Computed values

Task: estimate the r2SCAN+U+rVV10 result for PtFe₂I₈ (space group C2/m).
Answer: enthalpy of formation -0.2 eV per atom

Q: What does r2SCAN+rVV10 give for (C₈H₁₂N₂)(C₂H₂O₄) (space group P1̄)?
A: The enthalpy of formation is -0.4 eV per atom.

Q: What does DFT (r2SCAN) give for Al₁₂Ga₂Zn₅ (space group Immm)?
A: The enthalpy of formation is 0.1 eV per atom.

Task: estimate the DFT (r2SCAN) result for Os₂ZnSr₆O₁₂ (space group C2/m).
Answer: enthalpy of formation -2.4 eV per atom

Q: What does r2SCAN+rVV10 give for C₁₂H₂₀MnN₆O₈S₂ (space group C2/m)?
A: The enthalpy of formation is -0.3 eV per atom.

Q: What does r2SCAN+rVV10 give for AgScTe3 (space group P21/m)?
A: The enthalpy of formation is -0.6 eV per atom.

Task: estimate the DFT (r2SCAN) result for CuPt₆W (space group P4/mmm).
Answer: enthalpy of formation -0.2 eV per atom

Task: estimate the DFT (r2SCAN) result for LaCa₂Sr₆ (space group P1̄).
Answer: enthalpy of formation 0.0 eV per atom

Q: What does DFT (r2SCAN) give for Zn₄Pd₄Mg₅ (space group I4/m)?
A: The enthalpy of formation is -0.5 eV per atom.

Q: What does DFT (r2SCAN) give for MoPaLi₂O₆ (space group P1̄)?
A: The enthalpy of formation is -2.7 eV per atom.

Q: What does r2SCAN+U give for CrMn₇O₁₆ (space group P2/m)?
A: The enthalpy of formation is -1.8 eV per atom.

Q: What does r2SCAN+rVV10 give for Rb2KInCl4 (space group P2/m)?
A: The enthalpy of formation is -1.9 eV per atom.

Q: What does DFT (r2SCAN) give for SbAsO₄ (space group C2/c)?
A: The enthalpy of formation is -1.4 eV per atom.

Task: estimate the DFT (r2SCAN) result for L12 LaPd3 (space group Pm-3m).
Answer: enthalpy of formation -0.8 eV per atom

Q: What does DFT (r2SCAN) give for SrH2 (space group P63/mmc)?
A: The enthalpy of formation is -0.6 eV per atom.
Experiment gives SrH2 (Pnma) a formation enthalpy of -43 kcal/mol (298 K).

Task: estimate the DFT (r2SCAN) result for Fe₅Zr (space group P6/mmm).
Answer: enthalpy of formation 0.0 eV per atom

Q: What does DFT (r2SCAN) give for RhEuF₆ (space group P1̄)?
A: The enthalpy of formation is -2.8 eV per atom.

Task: estimate the DFT (r2SCAN) result for GaZn₃Au₄Sr₂ (space group P4̄m2).
Answer: enthalpy of formation -0.6 eV per atom

Q: What does r2SCAN+rVV10 give for PaCeTe₄ (space group Imm2)?
A: The enthalpy of formation is -1.3 eV per atom.

Task: estimate the r2SCAN+U result for Cu₂(SeO₃)₂·H₂O (space group P2₁/c).
Answer: enthalpy of formation -0.9 eV per atom

Q: What does r2SCAN+rVV10 give for Ga2Sn3Br8 (space group C2/m)?
A: The enthalpy of formation is -0.7 eV per atom.

Q: What does r2SCAN+U give for Mo₂CrLiO₈ (space group P1̄)?
A: The enthalpy of formation is -2.1 eV per atom.

Task: estimate the DFT (r2SCAN) result for AuCuLa₂ (space group Pmc2₁).
Answer: enthalpy of formation -0.5 eV per atom

Q: What does DFT (r2SCAN) give for NpRh₃Tl₃S₈ (space group R3̄m)?
A: The enthalpy of formation is -0.8 eV per atom.

Task: estimate the DFT (r2SCAN) result for SnZr₂P (space group R3m).
Answer: enthalpy of formation -1.0 eV per atom

Task: estimate the DFT (r2SCAN) result for AlAgKF₆ (space group C2).
Answer: enthalpy of formation -2.8 eV per atom

Q: What does r2SCAN+U+rVV10 give for sinkankasite MnAl(HPO₄)₂(OH)·6H₂O?
A: The enthalpy of formation is -1.6 eV per atom.

Task: estimate the DFT (r2SCAN) result for Ru₃Ta₂Zr (space group P4/mmm).
Answer: enthalpy of formation -0.5 eV per atom

Task: estimate the r2SCAN+rVV10 result for LiPb2NpTe4 (space group P2/m).
Answer: enthalpy of formation -0.9 eV per atom

Task: estimate the DFT (r2SCAN) result for AlPtPdY (space group P3̄m1).
Answer: enthalpy of formation -1.1 eV per atom

Task: estimate the DFT (r2SCAN) result for Sc₂O₂Se (space group P3̄m1).
Answer: enthalpy of formation -3.2 eV per atom

Task: estimate the DFT (r2SCAN) result for Y₄AsSe₃ (space group I4/mmm).
Answer: enthalpy of formation -2.0 eV per atom